Simulation summary

rev-vdW-DF2 run on solid CH3GeNO (SMILES O=C=[N][GeH3]), molecular crystal, space group Pnma, 4 formula units per primitive cell (remark: this method missed its lab check on differences between like compounds) finished: zero-point energy difference (gas − solid) = -4.0 kJ mol⁻¹
r2SCAN with a full core hole run on amorphous In-Ga-Zn oxide (In:Ga:Zn = 1:3:6), O atom (neighbours Zn at 2.01 Å (which has 4 O), Ga at 2.06 Å (5 O), Zn at 2.16 Å (5 O), In at 2.21 Å (6 O)), defect-free, quenched sample 4, 1 eV broadening, energy scale calibrated to ZnO's measured peak (remark: not checked against measurements; a learned potential made the glass) finished: absolute height of the 1st of 3 peaks in the oxygen K-edge absorption spectrum = 1.26 Mb, X-ray absorption cross-section σ at the 2nd of 3 O K-edge peaks = 0.88 Mb, absolute height of the 3rd of 3 oxygen K-edge absorption peaks = 0.59 Mb
r²SCAN run on amorphous 2:2:1 indium-gallium-zinc oxide, O atom (bonded to 3 In and 1 Ga at 1.88 to 2.40 Å), defect-free, quenched sample 3 (remark: such values missed their lab check; a learned potential made the glass) finished: ¹⁷O NMR quadrupolar coupling parameter C_Q = 2.67 MHz, asymmetry η_Q of the quadrupole coupling tensor = 0.40
HSE run on Si on C's site near the interface of SiO2 on 4H-SiC(11-20), 0.3 Å into the 4H-SiC from interface 2, at a site bonded to 1 O + 3 Si (remark: one site in one model; its depth differs with its charge) finished: total spin magnetic moment (q = +2) = 0.00 μB, d_min of the Si atom (bond to O, q = +2) = 1.589 angstrom, IAO-based partial atomic charge on Si at total charge +2 = 1.46 e
LAK on r2SCAN geometries run on amorphous In-Zn mixed oxide with a molar In-to-Zn ratio of 1:1, O atom (bonded to 1 In and 3 Zn at 1.92 to 2.16 Å), defect-free, quenched sample 1 (remark: such values missed their lab check; a learned potential made the glass) finished: ¹⁷O NMR quadrupolar coupling parameter C_Q = 2.20 MHz
LAK on r2SCAN geometries run on amorphous InGaZnO4 with a low mass density of 4.75 g cm⁻³, O atom (bonded to 1 In, 1 Ga and 2 Zn; 3.20 Å from the defect) at an O vacancy (charge 0; the missing O was bonded to 1 In, 1 Ga and 2 Zn; nearest metals Zn at 2.1 Å, Ga at 2.2 Å, In at 2.3 Å, Zn at 2.4 Å and Zn at 3.0 Å) (remark: such values missed their lab check; a learned potential made the glass) finished: ¹⁷O NMR quadrupolar coupling parameter C_Q = 3.42 MHz
HSE06 on r2SCAN geometries run on amorphous 10:1:1 indium-gallium-zinc oxide, O atom (bonded to 2 In and 1 Ga; 2.83 Å from the defect) at an O vacancy holding one H (charge -1; as H on metal; the missing O was bonded to 3 In; nearest metals In at 2.1 Å, In at 2.2 Å, In at 2.3 Å, In at 2.6 Å and In at 3.6 Å) (remark: such values missed their lab check; a learned potential made the glass; it may ionize in a larger cell; metals trap two of the electrons, and in HSE06 such forms are almost never as stable as charge +1) finished: ¹⁷O NMR quadrupolar coupling parameter C_Q = 5.73 MHz
r2SCAN-D4/SMD//B3LYP-D4 with no outer waters run on the aqueous conversion of [Zr(C2H3O2)(OH)3(H2O)2] (distorted octahedral, singlet, ligand bound by 1 carboxyl O) to [Zr(C2H3O2)(OH)3(H2O)2] (pentagonal bipyramidal, singlet, ligand bound by 2 carboxyl O), ligand, in any protonation state: acetate (remark: not checked against measurements) finished: standard Gibbs energy change (ΔG°, 25 °C) = 8.8 kJ mol⁻¹
r2SCAN ΔSCF on r2SCAN+rVV10 geometries run on Si0.5Ge0.5(100) slab with one Si-bound OH and one Ge-bound H per dimer, alternating between the two sides of the row, O atom (in C2H4O2; bonded to C, and to Si of the surface) of reacted acetic acid (inserted into a surface Ge-Si bond), coverage 0.82 per nm² (remark: one random arrangement of the alloy; other products may be lower) finished: oxygen 1s ionisation energy referred to the adsorbate-free surface's vacuum level after calibration against a single measured line = 536.28 eV
r2SCAN+rVV10//rev-vdW-DF2 run on the reaction SiH2N(C(CH3)(NCH3))(CH3)* → Me-amd* + SiH2* on Ni(111), Me-amd: N,N'-dimethylacetamidinate (remark: the same calculation in rev-vdW-DF2 missed its lab check) finished: E_TS − E_IS, with the adsorbed reactant as initial state = 0.35 eV
r²SCAN run on 4H-carborundum, complex of nitrogen on the carbon site and interstitial fluorine, 4H polytype, charge 0, on the C site with 4 Si at 1.89 Å (remark: such values missed their lab check) finished: C 1s BE(defective) − BE(pristine), initial state only, 2-atom mean for the lower-valued of 2 kinds of site at 2.6 Å from the defect centre = -0.30 eV, initial-state C 1s core-level binding energy shift relative to the pristine crystal, averaged over 2 atoms at 2.6 Å from the defect center (higher value of 2 inequivalent site types at that distance) = -0.10 eV, initial-state C 1s core-level shift ΔE_B with respect to the perfect crystal for the atom at 3.5 Å from the defect centre = -0.11 eV, initial-state C 1s core-level shift ΔE_B with respect to the perfect crystal for the atom at 3.8 Å from the defect centre = 0.10 eV
HSE06 on r2SCAN geometries run on crystalline SiGe (F-43m) containing 6.25 Sb_Si impurities per hundred Si sites (1.5×10²¹ cm⁻³), ordered alloy, periodic array of neutral dopants, at the undoped r2SCAN lattice, no spin-orbit coupling (remark: this method missed its lab check) finished: calculated band gap change of the undoped host at the same electron concentration in a jellium background = -0.057 eV